First-principles data

initially clean Si(111)-(2×2) adatom–rest-atom surface after adsorption of 7.8 Br atoms per nm², A = 1.53 nm² per surface cell by HSE06//r2SCAN+rVV10 (remark: a rebuilt layer, which a real surface needn't reach; r2SCAN+rVV10 missed its lab check on level shifts) → highest occupied energy level in the top half of the slab with respect to vacuum -6.00 eV, lowest unoccupied eigenvalue of the upper half of the slab, aligned to the vacuum level -4.38 eV